Calculated properties

chalcopyrite-type ZnSnSb$_2$ (ε_[110] = +2.4%, uniaxial) was studied in DFT-r2SCAN, where its average transverse strain equals -0.588 %.